- amorphous InZnO_x (In/Zn = 1/5), Zn atom (bonded to 4 O at 1.93 to 2.04 Å), quenched structure 5, no defects: r²SCAN with semicore states (remark: such values missed their lab check; a learned potential made the glass) C_Q(⁶⁷Zn) 30.2 MHz
- interface model of orthorhombic Hf0.5Zr0.5O2(100) on a-SiO2, O vacancy with 2 La in place of Hf and Zr beside it (charge -2; 0.8 Å into the orthorhombic Hf0.5Zr0.5O2 from the interface; nearest its centre are La at 1.7 Å, O at 1.9 Å and La at 1.9 Å) in a stack: PBEsol on HSE06 geometries (remark: atoms' shifts narrowly missed their lab check; one small model of the interface; the alloy is an ordered stand-in) defect-induced initial-state O 1s core-level shift for one atom 3.0 Å from the defect center -0.94 eV, defect-induced initial-state Si 2p core-level shift for one atom 3.2 Å from the defect center -1.80 eV, defect-induced O 1s BE shift without final-state effects (one atom 3.2 Å from the defect center, lower signed value of the 2 site types there) -0.56 eV, defect-induced chemical shift of the oxygen 1s binding energy (initial state, one atom, higher-valued of 2 environments at 3.2 Å from the defect centre) -0.47 eV, defect-induced initial-state O 1s core-level shift for one atom 3.3 Å from the defect center -0.64 eV, defect-induced initial-state Hf 4f core-level shift for one atom 3.4 Å from the defect center -0.34 eV
- amorphous multicomponent oxide with In, Ga and Zn cations in a mole ratio of 3:1:1, O atom (of those within 4 Å) whose 1s level changes most at an O vacancy (charge 0): LAK with a full core hole on r²SCAN geometries (remark: such values missed their lab check; a learned potential made the glass; some sites may ionize in a larger cell; some sites aren't minima in HSE06; some sites include a lasting rearrangement of the glass) site-matched ΔE_0 of the O K edge onset relative to the pristine host, averaged over 6 sites bonded to 3 In -0.50 eV, O K-edge XAS onset shift vs. the same atom without the defect (mean of the 4 sites with 3 In and 1 Ga nearest neighbors) -0.32 eV, per-atom defect-induced shift of the O K-edge onset, averaged over the 3 O sites coordinated by 1 In, 1 Ga and 2 Zn -0.39 eV, mean O K-edge XAS centroid shift over 31 sites, relative to the same atom in the defect-free structure -0.07 eV, change in centroid energy of an atom's O K-edge absorption on introducing the defect, lowest of 31 sites -0.67 eV, highest value over 31 sites of the oxygen K-edge X-ray absorption centroid shift, referenced to the same atom without the defect 0.30 eV
- amorphous ZrO2/amorphous Al2O3 heterostructure, O vacancy (charge +1; spin moment 1 μB; 5.6 Å into the amorphous ZrO2 from the interface; nearest its centre are O at 2.2 Å, Zr at 2.5 Å and O at 2.6 Å) in a stack: PBEsol on HSE06 geometries (remark: atoms' shifts narrowly missed their lab check; one small model of the interface; includes a wider rearrangement of the stack) defect-induced initial-state O 1s core-level shift for one atom 2.8 Å from the defect center -0.02 eV, defect-induced initial-state O 1s core-level shift for one atom 2.9 Å from the defect center 0.16 eV, defect-induced O 1s BE shift without final-state effects (one atom 3.1 Å from the defect center, lower signed value of the 2 site types there) 0.05 eV, defect-induced chemical shift of the oxygen 1s binding energy (initial state, one atom, higher-valued of 2 environments at 3.1 Å from the defect centre) 0.16 eV, defect-induced initial-state Zr 3d core-level shift for one atom 3.2 Å from the defect center -0.02 eV, defect-induced O 1s BE shift without final-state effects (one atom 3.3 Å from the defect center, lower signed value of the 2 site types there) 0.05 eV
- amorphous In-Ga-Zn oxide (In:Ga:Zn = 1:2:1), O atom (bonded to 1 In, 1 Ga and 1 Zn; 2.89 Å from the defect) at an O vacancy holding one H (charge -1; as H on metal; the missing O was bonded to 2 Ga and 1 Zn; nearest metals Ga at 1.4 Å, Ga at 2.1 Å, Zn at 2.6 Å, Ga at 2.9 Å and Ga at 3.1 Å): LAK on r²SCAN geometries (remark: such values missed their lab check; a learned potential made the glass; it may ionize in a larger cell; metals trap two of the electrons, and in HSE06 such forms are almost never as stable as charge +1) ¹⁷O quadrupole coupling C_Q (eQV_zz/h) 5.12 MHz
- step c-[CH(O)CH2CH2CHCHCH2CH2CH](ad) → cod(ad) + O(ad) on the (100) facet of Rh, cod: 1,5-cyclooctadiene: rev-vdW-DF2 (remark: not checked against measurements) Δ_rE for separately adsorbed species -0.33 eV
- (V_N + 2H) defect near the interface of Al2SiO5 with the GaN(0001) substrate, 1.5 Å deep in GaN, interface 1, Ga-face (0001) GaN/Al2SiO5: HSE06 (remark: one site in one model; its depth differs with its charge) spin-only total magnetic moment of the supercell, charge state -1 0.00 μ_B
- β-Si3N4(0001) (6.0 NH2/nm², 6.0 NH/nm²), N atom (in H5N2Si; bonded to H, N and Si; accepting an H bond from N) of the adsorbed product of the step N-SiH2Cl* + N2H4 → N-SiH2(NHNH2)* + HCl (earlier: SiH2Cl2 binds at N-H and loses Cl as HCl), adsorption density 0.67 nm⁻²: r²SCAN ΔSCF on r²SCAN+rVV10 geometries (remark: not checked against measurements; the product may have lower forms) N 1s CLS vs. the N site with 2 H and one N as bonded neighbors in gas-phase N2H4 -2.45 eV, ΔBE_initial-state(N 1s) vs. N bonded to 2 H and N in N2H4(g) -0.53 eV, N 1s final-state shift vs. N with 2 H and one N as nearest neighbors in N2H4 vapor -1.92 eV
- In solute at the Σ5(310)[001] STGB in fcc Ir, 0.94 nm² per solute atom: PBEsol (remark: the same calculation in r2SCAN missed its lab check) solute segregation energy to the lowest-energy site from a substitutional site in bulk Ir (negative if bound) -1.24 eV
- adsorbate-free rutile-type SnO2(110), ordered monolayer of the sulfonic acid C12H26O3S (R-SO3H → RSO3* + H*, R = dodecyl, H* on a surface anion): r²SCAN+rVV10 on rev-vdW-DF2 geometries (remark: this kind of calculation missed its lab check; sensitive to the slab's thickness; at one density or more, not every molecule is bonded to the surface) surface coverage that minimizes the energy per molecule (out of 2.33, 3.11 and 4.66) 2.33 molecules/nm²
- antiparallel bilayer of GaSe-type AlS on GaS sliding from AbbA BaaB to AbbA CbbC stacking, site order bottom to top, uppercase = anion, coherently strained layers: rev-vdW-DF2 (remark: not checked against measurements) unit-cell parameter 3.583 Å, electrostatic potential step change (top − bottom, in vacuum) 26.3 mV, switchable 2D polarization (half the absolute change in out-of-plane dipole moment per unit area) 0.116 pC/m, peak interlayer shear stress (out of AbbA BaaB stacking) 272 MPa
- C interstitial near the nitrided SiO2/4H-SiC interface on the polar (0001) and (000-1) faces, 0.6 Å into the amorphous SiO2 from interface 2, the C face, (000-1), of 4H-SiC against nitrided SiO2, bonded to 1 N + 1 O + 1 Si at charge +2, bonded to 1 N + 1 O + 2 Si at charge -2: r2SCAN (remark: one site in one model; one charge is only metastable; includes a wider rearrangement of the stack; its depth differs with its charge; the same calculation in HSE06 missed its lab check) +1/0 trap level above the valence band edge of 4H-SiC -0.94 eV
- MFM capacitor at V = 0 (film: Pca21 HfO2 (001), both electrodes: IrO2 (100) with O termination), 8 cation planes thick, rutile IrO2 strained to fit the film, abrupt single-domain model, polarization counted from cubic fluorite, polarized from bottom to top, with one O moved from the film's outermost layer into the electrode at the bottom interface, one per 79 Å², neutral cell: PBEsol with a finer k-mesh on r²SCAN+rVV10 geometries (remark: the same calculation in r2SCAN+rVV10 missed its lab check; the electrode is strained by up to 5.1%; includes a slide or shear of the stack; the film became distorted at an interface) reaction energy for oxygen transfer from the film into the electrode 4.49 eV
- acid hydrolysis of the In–P bond in the InP cluster model In(OH)2(H2O)-PH2 by aqueous H3O⁺, 3 more waters included explicitly, 1 mol dm⁻³ etchant, proceeds by hydrolysis: r²SCAN-D4/SMD//B3LYP-D4 (remark: this method missed its lab check; the change with temperature is unreliable; the metal has fewer neighbors than in many solids, so may react far more easily than its film; the metal may hold too few waters; ωB97M-V's barriers on metals are below measured ones) per-bond log10 TST rate (rate in s⁻¹) for 1 M etchant at T = 80 °C 1.9, per-bond log10 TST rate (rate in s⁻¹) for 1 M etchant at T = 160 °C 4.0
- additional F atom in a-TaC, average over simulation cells, zero-point energy not included: r2SCAN (remark: not checked against measurements; an unconverged hop may be higher; leaves out a cell with no converged saddle; for H in metallic glasses such barriers are mostly above the measured ones; a learned potential made the glass) energy barrier to permeation per permeating atom measured from gas-phase F2 -0.57 eV
- HfSiO4 (space group I41/amd), Mn on Hf's site, charge -2, spin 5/2, about D2d symmetry, nucleus: Mn with 8 O at 2.17 to 2.42 Å, part of the defect and with the most spin: r²SCAN on HSE06 geometries (remark: transition-metal guests' couplings missed their lab check; the orbital term is left out, and may be large) A_iso(⁵⁵Mn) -150 MHz, uniaxial hyperfine parameter b of manganese-55 (defined by A∥ = a + 2b) -1.35 MHz
- zincblende gallium arsenide (space group F-43m), As–Te defect pair (As_Ga–Te_As), lowest-energy configuration for each charge state: r2SCAN min eig(P_ij), elastic dipole tensor, q = +1, E_F − E_VBM = 0 (positive for expansion) 6.3 eV, elastic dipole P_mid (intermediate eigenvalue, positive for outward expansion of the crystal), charge +1, E_F = VBM 6.3 eV, elastic dipole tensor, max. principal value (q = +1, E_F at VBM, > 0 for expansion) 10.8 eV
- diamond(111), with one H on each top C atom, etch step (*C)3CH + O(g) → (*C)3C• + OH(g) (O• taking H), 0.88 nm² cell: r²SCAN+rVV10 (remark: not checked against measurements; other bonds change too) ΔE_r from isolated reactants to desorbed products -0.32 eV, reaction energy with products still adsorbed, relative to the separated reactants -4.49 eV, desorption energy (E_des) of the gas-phase product 4.17 eV
- amorphous InGaO_x (In/Ga = 1/5), O atom (bonded to 3 Ga at 1.85 to 1.93 Å) (the lower in coupling of 2 such), quenched structure 3, no defects: LAK on r²SCAN geometries (remark: such values missed their lab check; a learned potential made the glass) ¹⁷O quadrupole coupling C_Q (eQV_zz/h) 5.83 MHz
- isolated Fe adatom on the clean, W-terminated WC(0001) surface: transition-state theory on RPBE with r²SCAN+rVV10's prefactor (remark: the same calculation in r2SCAN+rVV10 missed its lab check on barriers) site-to-site jump frequency per path along the easiest direction at 25 °C 7.5e+07 s⁻¹, site-to-site jump frequency per path along the easiest direction at 100 °C 6.2e+08 s⁻¹, site-to-site jump frequency per path along the easiest direction at 250 °C 6.9e+09 s⁻¹, site-to-site jump frequency per path along the easiest direction at 400 °C 2.6e+10 s⁻¹
- isolated Ir adatom on monolayer MoS2 under 1.5% biaxial tensile strain: HSE06//r²SCAN+rVV10 (remark: the same calculation in r2SCAN+rVV10 missed its lab check on barriers) hopping diffusion barrier E_hop along the lowest-barrier direction 0.986 eV
- CaF2(111) facet, ligand transfer F* + HBr → Br* + HF, which hands Br to a top Ca atom (originally bonded to 7 F), surface unit cell of 1.52 nm²: rev-vdW-DF2//r²SCAN+rVV10 (remark: r2SCAN+rVV10 missed its lab check on barriers; a barrierless path may exist; a higher saddle may lie on the way; a more strongly bound state lies off this path; the saddle covers only a later part of the step) overall barrier height with desorption, max(E_j − E_i) for state j after state i 0.34 eV
- θ-alumina (space group C2/m), N replacing O (N_O), at the O site with 4 Al neighbors (average distance 1.93 Å), spin moment 1 μB in the 0 charge state and 0 μB in the -1 charge state, with the 0 charge state in a metastable structure: DD-r²SCAN (remark: such barriers missed their lab check, and real ones can be far lower) classical electron trapping barrier from configuration-coordinate potential energy curves, defect charge 0 before capture 2.02 eV, Marcus electron-capture barrier, q = 0 1.94 eV, Marcus barrier for hole capture in charge state -1 0.28 eV
- CH2C(CH2)NCHCHN adsorbate on NiAl(100), Al-terminated: rev-vdW-DF2 (remark: this method missed its lab check) formation energy w.r.t. CH4(g) + NH3(g) + H2(g) 3.18 eV